AsTeCl [R3m] by r²SCAN+rVV10 => total magnetic moment per atom 0.0 μB per atom
CaY₅Ni₂N₆ [P4mm] by PBEsol (remark: the magnetic order is undecided) => total magnetic moment per atom 0.0 μB per atom
ZnAl₂S₄ [Cmc2₁] by r²SCAN => total magnetic moment per atom 0.0 μB per atom
Pd₃Ge₂O₅ [P2/c] by r²SCAN (remark: the magnetic order is undecided) => total magnetic moment per atom 0.1 μB per atom
Ag₃AlP₂ [Pm] by r²SCAN+rVV10 => total magnetic moment per atom 0.0 μB per atom
SrV₂O₄Se₂ [P1] by r²SCAN+U => total magnetic moment per atom 0.0 μB per atom
Ba2Ag2WTe5 [P1] by r²SCAN => total magnetic moment per atom 0.0 μB per atom
MgFeInO₄ [P2₁/m] by r²SCAN+U => total magnetic moment per atom 0.0 μB per atom